Calculated properties

RhTc3 (Pmmn, No. 59) by r2SCAN → volume 14.0 Å³ per atom
Ba3CuGe5 (P31m, No. 157) by r2SCAN+rVV10 → net magnetic moment 0.00 μB per atom